formula	case	theory	remark	result
Ga-Zn-O in the amorphous phase (Ga:Zn at. ratio 1:1)	O atom (bonded to 1 Ga and 2 Zn; 1.68 Å from the defect) at an O vacancy (charge +2; the missing O was bonded to 2 Ga and 1 Zn; nearest metals Zn at 1.5 Å, Ga at 2.1 Å, Ga at 2.9 Å, Zn at 3.1 Å and Ga at 3.3 Å)	DFT (r2SCAN)	not checked against measurements; a learned potential made the glass; includes a lasting rearrangement of the glass; without the cell's charged background, about 0.2 eV higher per unit of positive charge; with the core hole its sign may differ	initial-state O 1s binding-energy shift (relative to its element's mean in the defect-free film) -0.13 eV; initial-state O 1s binding-energy shift (relative to the same atom without the defect) 0.52 eV
non-crystalline InGaZnO4	O atom (bonded to 2 In and 2 Ga; 2.80 Å from the defect) at an O vacancy with one H 4.1 Å away (charge -1; as H on metal; the missing O was bonded to 2 Ga and 1 Zn; the metals nearest to the vacant site are In at 2.0 Å, In at 2.1 Å, In at 2.4 Å, Ga at 2.8 Å and Ga at 3.5 Å)	DFT (r2SCAN)	not checked against measurements; a learned potential made the glass; it may ionize in a larger cell; metals trap two of the electrons, and in HSE06 such forms are almost never as stable as charge +1; without the cell's charged background, about 0.2 eV higher per unit of positive charge; with the core hole its sign may differ	initial-state O 1s binding-energy shift (relative to its element's mean in the defect-free film) 0.41 eV; initial-state O 1s binding-energy shift (relative to the same atom without the defect) 0.18 eV
In-Ga-O in the amorphous phase (In:Ga at. ratio 1:5)	O atom (bonded to 3 Ga; 3.67 Å from the defect) at an O vacancy (charge 0; the missing O was bonded to 2 In and 2 Ga; nearest metals Ga at 1.0 Å, Ga at 2.2 Å, In at 2.2 Å, In at 2.8 Å and Ga at 3.2 Å)	DFT (r2SCAN)	not checked against measurements; a learned potential made the glass; with the core hole its sign may differ	initial-state O 1s binding-energy shift (relative to its element's mean in the defect-free film) -0.04 eV; initial-state O 1s binding-energy shift (relative to the same atom without the defect) -0.31 eV
amorphous mixed oxide of indium, gallium and zinc in the atomic proportions 10:1:1	O atom (bonded to 3 In and 1 Zn; 2.96 Å from the defect) at an O vacancy (charge +2; the missing O was bonded to 2 In and 1 Zn; nearest metals Zn at 2.2 Å, In at 2.3 Å, In at 2.9 Å, Ga at 3.0 Å and In at 3.6 Å)	DFT (r2SCAN)	not checked against measurements; a learned potential made the glass; without the cell's charged background, about 0.2 eV higher per unit of positive charge; with the core hole its sign may differ	initial-state O 1s binding-energy shift (relative to its element's mean in the defect-free film) 0.38 eV; initial-state O 1s binding-energy shift (relative to the same atom without the defect) 0.32 eV
amorphous In-Ga oxide (In:Ga = 1:2)	O atom (bonded to 2 In and 1 Ga; 3.31 Å from the defect) at an O vacancy holding one H (charge -1; as H on metal; the missing O was bonded to 2 In and 1 Ga; nearest metals In at 1.9 Å, In at 1.9 Å, Ga at 1.9 Å, In at 3.3 Å and Ga at 3.5 Å)	DFT (r2SCAN)	not checked against measurements; a learned potential made the glass; metals trap two of the electrons, and in HSE06 such forms are almost never as stable as charge +1; without the cell's charged background, about 0.2 eV higher per unit of positive charge; with the core hole its sign may differ	initial-state O 1s binding-energy shift (relative to its element's mean in the defect-free film) -0.45 eV; initial-state O 1s binding-energy shift (relative to the same atom without the defect) -0.13 eV
amorphous In-Zn oxide (In:Zn = 2:1)	O atom (bonded to 3 In and 1 Zn; 3.66 Å from the defect) at an O vacancy holding one H (charge +1; as H on metal; the missing O was bonded to 3 In and 1 Zn; nearest metals In at 2.0 Å, Zn at 2.2 Å, In at 2.2 Å, In at 2.7 Å and Zn at 3.3 Å)	DFT (r2SCAN)	not checked against measurements; a learned potential made the glass; without the cell's charged background, about 0.2 eV higher per unit of positive charge; with the core hole its sign may differ	initial-state O 1s binding-energy shift (relative to its element's mean in the defect-free film) 0.37 eV; initial-state O 1s binding-energy shift (relative to the same atom without the defect) -0.12 eV
non-crystalline Ga2O3	O atom (bonded to 3 Ga; 2.86 Å from the defect) at interstitial H (charge -1; as H on metal; nearest metals Ga at 1.6 Å, Ga at 1.9 Å, Ga at 2.9 Å, Ga at 3.0 Å and Ga at 3.4 Å)	DFT (r2SCAN)	not checked against measurements; a learned potential made the glass; usually not the lowest form at this charge; includes a lasting rearrangement of the glass; without the cell's charged background, about 0.2 eV higher per unit of positive charge; with the core hole its sign may differ	initial-state O 1s binding-energy shift (relative to its element's mean in the defect-free film) -0.43 eV; initial-state O 1s binding-energy shift (relative to the same atom without the defect) 0.19 eV
amorphous In-Ga-Zn oxide (In:Ga:Zn = 3:1:1)	O atom (bonded to 3 In and 1 Zn; 3.71 Å from the defect) at interstitial H (charge +1; as a hydroxyl; nearest metals Ga at 2.4 Å, In at 2.6 Å, In at 2.7 Å, Zn at 2.8 Å and In at 3.0 Å)	DFT (r2SCAN)	not checked against measurements; a learned potential made the glass; without the cell's charged background, about 0.2 eV higher per unit of positive charge; with the core hole its sign may differ	initial-state O 1s binding-energy shift (relative to its element's mean in the defect-free film) 0.18 eV; initial-state O 1s binding-energy shift (relative to the same atom without the defect) 0.23 eV
amorphous mixed oxide of indium, gallium and zinc in the atomic proportions 3:2:1	O atom (bonded to 1 In and 2 Ga; 2.69 Å from the defect) at interstitial H (charge -1; as a hydroxyl; nearest metals Ga at 2.4 Å, Ga at 2.5 Å, Zn at 2.5 Å, In at 2.7 Å and In at 2.7 Å)	DFT (r2SCAN)	not checked against measurements; a learned potential made the glass; it may ionize in a larger cell; metals trap two of the electrons, and in HSE06 such forms are almost never as stable as charge +1; without the cell's charged background, about 0.2 eV higher per unit of positive charge; with the core hole its sign may differ	initial-state O 1s binding-energy shift (relative to its element's mean in the defect-free film) -0.20 eV; initial-state O 1s binding-energy shift (relative to the same atom without the defect) -0.59 eV
In-Zn-O in the amorphous phase (In:Zn at. ratio 1:5)	O atom (bonded to 1 In and 3 Zn; 3.91 Å from the defect) at interstitial H (charge +1; as a hydroxyl; nearest metals Zn at 2.4 Å, Zn at 2.6 Å, Zn at 2.6 Å, Zn at 2.8 Å and Zn at 2.9 Å)	DFT (r2SCAN)	not checked against measurements; a learned potential made the glass; includes a lasting rearrangement of the glass; without the cell's charged background, about 0.2 eV higher per unit of positive charge; with the core hole its sign may differ	initial-state O 1s binding-energy shift (relative to its element's mean in the defect-free film) -0.06 eV; initial-state O 1s binding-energy shift (relative to the same atom without the defect) 0.08 eV
amorphous In-Ga-Zn oxide (In:Ga:Zn = 2:1:1)	O atom (bonded to 3 In and 1 Ga; 3.75 Å from the defect) at an O vacancy (charge +2; the missing O was bonded to 2 In and 1 Ga; nearest metals In at 2.0 Å, In at 2.3 Å, Ga at 2.5 Å, In at 3.1 Å and In at 3.4 Å)	DFT (r2SCAN)	not checked against measurements; a learned potential made the glass; includes a lasting rearrangement of the glass; without the cell's charged background, about 0.2 eV higher per unit of positive charge; with the core hole its sign may differ	initial-state O 1s binding-energy shift (relative to its element's mean in the defect-free film) 0.14 eV; initial-state O 1s binding-energy shift (relative to the same atom without the defect) 0.01 eV
amorphous In2O3	O atom (bonded to 4 In; 3.55 Å from the defect) at interstitial H (charge -1; as a hydroxyl; nearest metals In at 2.3 Å, In at 2.7 Å, In at 2.7 Å, In at 2.8 Å and In at 3.1 Å)	DFT (r2SCAN)	not checked against measurements; a learned potential made the glass; it may ionize in a larger cell; metals trap two of the electrons, and in HSE06 such forms are almost never as stable as charge +1; includes a lasting rearrangement of the glass; without the cell's charged background, about 0.2 eV higher per unit of positive charge; with the core hole its sign may differ	initial-state O 1s binding-energy shift (relative to its element's mean in the defect-free film) 0.11 eV; initial-state O 1s binding-energy shift (relative to the same atom without the defect) 0.12 eV
amorphous In-Zn oxide (In:Zn = 5:1)	O atom (bonded to 3 In and 1 Zn; 2.70 Å from the defect) at an O vacancy with one H 2.8 Å away (charge -1; as H on metal; the missing O was bonded to 3 In; the metals nearest to the vacant site are In at 1.5 Å, In at 1.9 Å, In at 2.3 Å, In at 2.8 Å and In at 3.4 Å)	DFT (r2SCAN)	not checked against measurements; a learned potential made the glass; metals trap two of the electrons, and in HSE06 such forms are almost never as stable as charge +1; without the cell's charged background, about 0.2 eV higher per unit of positive charge; with the core hole its sign may differ	initial-state O 1s binding-energy shift (relative to its element's mean in the defect-free film) 0.40 eV; initial-state O 1s binding-energy shift (relative to the same atom without the defect) 0.09 eV
amorphous mixed oxide of indium, gallium and zinc in the atomic proportions 1:1:2	O atom (neighbours Zn at 1.90 Å (which has 4 O), Zn at 2.04 Å (4 O), In at 2.14 Å (5 O), In at 2.39 Å (6 O)), melt-quench model no. 8, without defects	DFT (r2SCAN)	not checked against measurements; a learned potential made the glass	initial-state O 1s binding-energy shift (relative to its element's mean in the defect-free film) 0.05 eV
Ga-Zn-O in the amorphous phase (Ga:Zn at. ratio 5:1)	O atom (bonded to 3 Ga; 3.23 Å from the defect) at interstitial H (charge +1; as a hydroxyl; nearest metals Ga at 2.4 Å, Ga at 2.4 Å, Ga at 2.4 Å, Ga at 2.5 Å and Ga at 2.9 Å)	DFT (r2SCAN)	not checked against measurements; a learned potential made the glass; without the cell's charged background, about 0.2 eV higher per unit of positive charge; with the core hole its sign may differ	initial-state O 1s binding-energy shift (relative to its element's mean in the defect-free film) 0.49 eV; initial-state O 1s binding-energy shift (relative to the same atom without the defect) 0.12 eV
In-Ga-O in the amorphous phase (In:Ga at. ratio 1:1)	O atom (bonded to 2 In and 1 Ga; 3.65 Å from the defect) at interstitial H (charge -1; as a hydroxyl; nearest metals Ga at 2.3 Å, In at 2.6 Å, In at 2.7 Å, Ga at 2.7 Å and Ga at 2.7 Å)	DFT (r2SCAN)	not checked against measurements; a learned potential made the glass; metals trap two of the electrons, and in HSE06 such forms are almost never as stable as charge +1; includes a lasting rearrangement of the glass; without the cell's charged background, about 0.2 eV higher per unit of positive charge; with the core hole its sign may differ	initial-state O 1s binding-energy shift (relative to its element's mean in the defect-free film) -0.78 eV; initial-state O 1s binding-energy shift (relative to the same atom without the defect) -0.04 eV
amorphous In-Zn oxide (In:Zn = 1:1)	O atom (bonded to 1 In and 3 Zn; 2.96 Å from the defect) at an O vacancy holding one H (charge -1; as H on metal; the missing O was bonded to 3 In; nearest metals In at 2.1 Å, In at 2.2 Å, In at 2.3 Å, Zn at 3.1 Å and Zn at 3.2 Å)	DFT (r2SCAN)	not checked against measurements; a learned potential made the glass; it may ionize in a larger cell; metals trap two of the electrons, and in HSE06 such forms are almost never as stable as charge +1; without the cell's charged background, about 0.2 eV higher per unit of positive charge; with the core hole its sign may differ	initial-state O 1s binding-energy shift (relative to its element's mean in the defect-free film) 0.23 eV; initial-state O 1s binding-energy shift (relative to the same atom without the defect) -0.06 eV
In-Ga-O in the amorphous phase (In:Ga at. ratio 2:1)	O atom (neighbours Ga at 1.84 Å (which has 4 O), In at 2.08 Å (5 O), In at 2.19 Å (5 O); 2.13 Å from the defect) at an O vacancy (charge +2; the missing O was bonded to 2 In and 1 Ga; nearest metals Ga at 2.0 Å, In at 2.3 Å, In at 2.6 Å, Ga at 2.9 Å and Ga at 3.7 Å)	DFT (r2SCAN)	not checked against measurements; a learned potential made the glass; without the cell's charged background, about 0.2 eV higher per unit of positive charge; with the core hole its sign may differ	initial-state O 1s binding-energy shift (relative to its element's mean in the defect-free film) 0.33 eV; initial-state O 1s binding-energy shift (relative to the same atom without the defect) 0.83 eV
amorphous mixed oxide of indium, gallium and zinc in the atomic proportions 1:3:6	O atom (of a hydroxyl; neighbours Zn at 1.96 Å (which has 4 O), In at 2.03 Å (4 O); H at 0.993 Å; 0.99 Å from the defect) at interstitial H (charge +1; as a hydroxyl; nearest metals Zn at 2.5 Å, Ga at 2.7 Å, In at 2.8 Å, Zn at 3.0 Å and Zn at 3.1 Å)	DFT (r2SCAN)	not checked against measurements; a learned potential made the glass; without the cell's charged background, about 0.2 eV higher per unit of positive charge; with the core hole its sign may differ	initial-state O 1s binding-energy shift (relative to its element's mean in the defect-free film) 0.23 eV; initial-state O 1s binding-energy shift (relative to the same atom without the defect) 0.59 eV
Ga-Zn-O in the amorphous phase (Ga:Zn at. ratio 2:1)	O atom (bonded to 2 Ga and 1 Zn; 2.54 Å from the defect) at interstitial H (charge -1; as a hydroxyl; nearest metals Ga at 2.3 Å, Zn at 2.4 Å, Ga at 2.5 Å, Ga at 2.5 Å and Zn at 2.7 Å)	DFT (r2SCAN)	not checked against measurements; a learned potential made the glass; metals trap two of the electrons; includes a lasting rearrangement of the glass; without the cell's charged background, about 0.2 eV higher per unit of positive charge; with the core hole its sign may differ	initial-state O 1s binding-energy shift (relative to its element's mean in the defect-free film) -0.44 eV; initial-state O 1s binding-energy shift (relative to the same atom without the defect) -0.03 eV
amorphous mixed oxide of indium, gallium and zinc in the atomic proportions 2:1:3	O atom (bonded to 2 In and 2 Zn; 3.31 Å from the defect) at an O vacancy (charge 0; the missing O was bonded to 3 In and 1 Zn; nearest metals In at 1.9 Å, Zn at 2.3 Å, In at 2.4 Å, In at 2.5 Å and Zn at 2.8 Å)	DFT (r2SCAN)	not checked against measurements; a learned potential made the glass; it may ionize in a larger cell; with the core hole its sign may differ	initial-state O 1s binding-energy shift (relative to its element's mean in the defect-free film) 0.19 eV; initial-state O 1s binding-energy shift (relative to the same atom without the defect) -0.10 eV
amorphous mixed oxide of indium, gallium and zinc in the atomic proportions 1:4:1	O atom (neighbours Ga at 1.85 Å (which has 4 O), Ga at 1.92 Å (4 O), Ga at 2.06 Å (4 O); 2.32 Å from the defect) at an O vacancy holding one H (charge +1; as H on metal; the missing O was bonded to 3 Ga and 1 Zn; nearest metals Ga at 1.8 Å, Ga at 2.0 Å, Ga at 2.4 Å, Zn at 2.6 Å and Ga at 3.6 Å)	DFT (r2SCAN)	not checked against measurements; a learned potential made the glass; without the cell's charged background, about 0.2 eV higher per unit of positive charge; with the core hole its sign may differ	initial-state O 1s binding-energy shift (relative to its element's mean in the defect-free film) 0.70 eV; initial-state O 1s binding-energy shift (relative to the same atom without the defect) 0.84 eV
amorphous In-Ga-Zn oxide (In:Ga:Zn = 2:1:2)	O atom (bonded to 2 In and 1 Ga; 3.27 Å from the defect) at an O vacancy with one H 2.2 Å away (charge -1; as H on metal; the missing O was bonded to 1 In and 3 Zn; the metals nearest to the vacant site are Zn at 1.5 Å, In at 1.9 Å, Zn at 2.4 Å, Zn at 2.5 Å and Zn at 3.7 Å)	DFT (r2SCAN)	not checked against measurements; a learned potential made the glass; metals trap two of the electrons, and in HSE06 such forms are almost never as stable as charge +1; without the cell's charged background, about 0.2 eV higher per unit of positive charge; with the core hole its sign may differ	initial-state O 1s binding-energy shift (relative to its element's mean in the defect-free film) -0.20 eV; initial-state O 1s binding-energy shift (relative to the same atom without the defect) -0.04 eV
amorphous mixed oxide of indium, gallium and zinc in the atomic proportions 1:1:4	O atom (bonded to 1 Ga and 3 Zn; 3.12 Å from the defect) at an O vacancy (charge 0; the missing O was bonded to 1 In and 3 Zn; nearest metals Zn at 1.5 Å, Zn at 1.6 Å, Zn at 1.6 Å, In at 2.4 Å and Zn at 3.6 Å)	DFT (r2SCAN)	not checked against measurements; a learned potential made the glass; with the core hole its sign may differ	initial-state O 1s binding-energy shift (relative to its element's mean in the defect-free film) 0.34 eV; initial-state O 1s binding-energy shift (relative to the same atom without the defect) 0.02 eV
Ga-Zn-O in the amorphous phase (Ga:Zn at. ratio 1:2)	O atom (bonded to 1 Ga and 2 Zn; 2.50 Å from the defect) at an O vacancy (charge 0; the missing O was bonded to 2 Ga and 1 Zn; nearest metals Zn at 1.5 Å, Ga at 1.9 Å, Ga at 2.4 Å, Ga at 2.9 Å and Zn at 3.2 Å)	DFT (r2SCAN)	not checked against measurements; a learned potential made the glass; includes a lasting rearrangement of the glass; with the core hole its sign may differ	initial-state O 1s binding-energy shift (relative to its element's mean in the defect-free film) -0.35 eV; initial-state O 1s binding-energy shift (relative to the same atom without the defect) -0.06 eV
Ga-Zn-O in the amorphous phase (Ga:Zn at. ratio 1:5)	O atom (bonded to 4 Zn; 3.55 Å from the defect) at interstitial H (charge +1; as a hydroxyl; nearest metals Zn at 2.4 Å, Zn at 2.5 Å, Zn at 2.5 Å, Zn at 2.6 Å and Zn at 2.8 Å)	DFT (r2SCAN)	not checked against measurements; a learned potential made the glass; includes a lasting rearrangement of the glass; without the cell's charged background, about 0.2 eV higher per unit of positive charge; with the core hole its sign may differ	initial-state O 1s binding-energy shift (relative to its element's mean in the defect-free film) 0.15 eV; initial-state O 1s binding-energy shift (relative to the same atom without the defect) 0.00 eV
amorphous mixed oxide of indium, gallium and zinc in the atomic proportions 1:3:2	O atom (bonded to 3 Ga; 3.54 Å from the defect) at an O vacancy (charge +2; the missing O was bonded to 2 Ga and 1 Zn; nearest metals Ga at 1.9 Å, Zn at 2.1 Å, Ga at 2.6 Å, Ga at 3.2 Å and Zn at 3.3 Å)	DFT (r2SCAN)	not checked against measurements; a learned potential made the glass; without the cell's charged background, about 0.2 eV higher per unit of positive charge; with the core hole its sign may differ	initial-state O 1s binding-energy shift (relative to its element's mean in the defect-free film) 0.16 eV; initial-state O 1s binding-energy shift (relative to the same atom without the defect) -0.47 eV
amorphous mixed oxide of indium, gallium and zinc in the atomic proportions 4:1:1	O atom (bonded to 4 In; 3.93 Å from the defect) at an O vacancy holding two H (charge 0; as two H on metals; the missing O was bonded to 3 In and 1 Zn; nearest metals In at 2.2 Å, Zn at 2.2 Å, In at 2.3 Å, In at 2.5 Å and Ga at 3.2 Å)	DFT (r2SCAN)	not checked against measurements; a learned potential made the glass; with the core hole its sign may differ	initial-state O 1s binding-energy shift (relative to its element's mean in the defect-free film) 0.16 eV; initial-state O 1s binding-energy shift (relative to the same atom without the defect) 0.02 eV
amorphous mixed oxide of indium, gallium and zinc in the atomic proportions 5:1:6	O atom (bonded to 3 In; 3.16 Å from the defect) at an O vacancy holding one H (charge +1; as H on metal; the missing O was bonded to 2 In and 2 Zn; nearest metals Zn at 2.0 Å, In at 2.1 Å, In at 2.1 Å, Ga at 3.7 Å and Ga at 3.7 Å)	DFT (r2SCAN)	not checked against measurements; a learned potential made the glass; includes a lasting rearrangement of the glass; without the cell's charged background, about 0.2 eV higher per unit of positive charge; with the core hole its sign may differ	initial-state O 1s binding-energy shift (relative to its element's mean in the defect-free film) -0.66 eV; initial-state O 1s binding-energy shift (relative to the same atom without the defect) -0.14 eV